Computed values

| compound | space group | theory | result |
|---|---|---|---|
| AgSeS | P2/m | r²SCAN | theoretical electronic band gap 0.00 eV |
| LiSrSb | Pnma | r²SCAN, of the electrons alone | birefringence δ 0.048; index of refraction 2.920 |
| ilmenite-type KSbO3 | - | HSE06 | theoretical minimum vertical gap between the valence and conduction bands 4.84 eV |
| CeGeO4 | I41/a | HSE06 | theoretical electronic band gap 3.30 eV |
| NaCdSb | F-43m | r²SCAN | ρ 5.10 g/cm3; energy relative to competing phases 38 meV/atom; cohesive energy 1.98 eV atom⁻¹ |
| BaNb3O6 | P-62m | r²SCAN+rVV10 | magnetic moment per atom 0.00 μ_B/atom |
| SrCu2O2 | I41/amd | r²SCAN+rVV10 | average electron effective mass 0.35 m₀ |
| SrY3Bi4 | Pm-3m | r²SCAN | ρ 7.46 g/cm3; energy relative to competing phases 88 meV/atom; cohesive energy 3.93 eV atom⁻¹; total density of states (TDOS) at E_F 0.33 per eV per atom |
| KCaBi | P4/nmm | r²SCAN+rVV10 | low-frequency dielectric constant 11.9 |
| CaNiGe | Pnma | r²SCAN, from the optical spectrum | free-carrier plasma energy 3.61 eV |
| HfI | P4/nmm | rev-vdW-DF2 | ρ 8.42 g/cm3; energy relative to competing phases 400 meV/atom; total density of states (TDOS) at E_F 0.37 per eV per atom |
| NaY3Bi2Te2 | R-3m | PBEsol | magnetic moment per atom 0.00 μ_B/atom |